DFT results

Formula & System & Theory & Remark & Result \\
\hline
fourth transition state in the aqueous cleavage of the In-O bond of [In(OH)3-OSi(OH)3]⁻ (a cluster model of a silicate of In) by HF2⁻ & 3 further explicit waters, etchant at 1 mol/L, a path on which the metal first binds the new group; at this point: In-O breaks & ωB97M-V/SMD//B3LYP-D4 & continuum solvation is poor at so high a charge & Wiberg bond index (WBI) for the In-O bond to the departing group 0.07; intrinsic atomic orbital partial charge on the central indium atom 1.56 e; leaving-oxygen IAO charge -0.90 e \\
the first transition state in the aqueous cleavage of the In-O bond of In(OH)2(H2O)-OGa(OH)2(H2O) (a cluster model of an oxide of In, Ga, Zn or Sn, such as IGZO or ITO) by F⁻ & 3 further explicit waters, etchant at 1 mol/L, a path on which the metal first binds the new group; at this point: In-F forms & ωB97M-V/SMD//B3LYP-D4 & - & Wiberg bond index (WBI) for the In-O bond to the departing group 0.35; intrinsic atomic orbital partial charge on the central indium atom 1.58 e; leaving-oxygen IAO charge -0.88 e; Wiberg bond order of the In–F bond being formed 0.07 \\
the second transition state in the aqueous cleavage of the In-O bond of In(OH)2(H2O)-OGa(OH)2(H2O) (a cluster model of an oxide of In, Ga, Zn or Sn, such as IGZO or ITO) by H3PO4 & 3 further explicit waters, etchant at 1 mol/L, a path on which the metal first binds the new group; at this point: 2 H transfers & ωB97M-V/SMD//B3LYP-D4 & - & Wiberg bond index (WBI) for the In-O bond to the departing group 0.37; intrinsic atomic orbital partial charge on the central indium atom 1.60 e; leaving-oxygen IAO charge -0.87 e \\
the second transition state in the aqueous cleavage of the In-O bond of In(OH)2(H2O)-OIn(OH)2(H2O) (a cluster model of In2O3) by H2PO4⁻ & 3 further explicit waters, etchant at 1 mol/L, a path on which the metal first binds the new group; at this point: In-O forms and H transfer & ωB97M-V/SMD//B3LYP-D4 & - & Wiberg bond index (WBI) for the In-O bond to the departing group 0.35; intrinsic atomic orbital partial charge on the central indium atom 1.53 e; leaving-oxygen IAO charge -0.91 e; Wiberg bond order of the In–O bond being formed 0.23 \\
first intermediate in the aqueous cleavage of the In-O bond of In(OH)2(H2O)-OGa(OH)2(H2O) (a cluster model of an oxide of In, Ga, Zn or Sn, such as IGZO or ITO) by HF2⁻ & 3 further explicit waters, etchant at 1 mol/L, a path on which the metal first binds the new group; at this point: with the bond whole and a new group other than water on the metal & ωB97M-V/SMD//B3LYP-D4 & - & Wiberg bond index (WBI) for the In-O bond to the departing group 0.33; intrinsic atomic orbital partial charge on the central indium atom 1.59 e; leaving-oxygen IAO charge -0.88 e; Wiberg bond order (WBO) of the new indium–fluorine bond 0.43 \\
second intermediate in the aqueous cleavage of the In-O bond of In(OH)2(H2O)-OSn(OH)3 (a cluster model of an oxide of In, Ga, Zn or Sn, such as IGZO or ITO) by oxalic acid & 3 further explicit waters, etchant at 1 mol/L, a path on which the metal first binds the new group; at this point: with the bond whole and a new group other than water on the metal & ωB97M-V/SMD//B3LYP-D4 & - & Wiberg bond index (WBI) for the In-O bond to the departing group 0.34; intrinsic atomic orbital partial charge on the central indium atom 1.58 e; leaving-oxygen IAO charge -0.87 e \\